A freestanding sheet of tin telluride was studied in DFT (PBEsol), where its hole mass (harmonic mean over directions) equals 0.047 m_e.

FrK2AgAu2P2 (C2/m) was studied in DFT (r2SCAN), where its hole mass (harmonic mean over directions) equals 0.371 m_e and its median energy of the optical transitions equals 3.731 eV.

Sr2GeO2S2 (C2/m) was studied in DFT (PBEsol) (remark: doubtful), where its hole mass (harmonic mean over directions) equals 1.106 m_e.

Within WC, Ag2ZnGa2S5 (silver zinc gallium sulfide) (Cm) is found to have a hole mass (harmonic mean over directions) of 0.785 m_e.

Within DFT-LDA, ordered W0.75Mo0.25S2 (Imm2) (-3% biaxial strain parallel to (010), zero out-of-plane strain) is found to have a hole mass (harmonic mean over directions) of 0.817 m_e.

Cd5BeS3Te3 (Cm) (under biaxial strain of -3.6% in the (001) plane) was studied in LAK, where its hole mass (harmonic mean over directions) equals 0.400 m_e.

ordered Sn0.75Si0.25O2 (C222) was studied in mBJ (remark: doubtful), where its hole mass (harmonic mean over directions) equals 3.402 m_e.

Within GLLB-SC, BeCd6S7 (beryllium cadmium sulfide) (R3) is found to have a hole mass (harmonic mean over directions) of 0.440 m_e.

V2MoO8 (vanadium molybdenum oxide) (Cmm2) (under uniaxial strain of +1.5% in the [100] direction) was studied in DFT (PBEsol), where its hole mass (harmonic mean over directions) equals 1.928 m_e, its energy relative to the unstrained cell equals 2.007 meV/atom and its uniaxial stress, positive in tension equals 3.428 GPa.

Within DFT (r2SCAN), Na2LiCu3C6 (sodium lithium copper carbide) (R32) (remark: doubtful) is found to have a hole mass (harmonic mean over directions) of 1.337 m_e.

La3Y2LuO9 (lanthanum yttrium lutetium oxide) (P3m1) (under biaxial strain of -1.5% in the (10-10) plane) was studied in DFT (r2SCAN) (remark: doubtful), where its hole mass (harmonic mean over directions) equals 4.038 m_e.

Ba4SbI5 (Immm) was studied in DFT (r2SCAN) (remark: doubtful), where its hole mass (harmonic mean over directions) equals 0.767 m_e.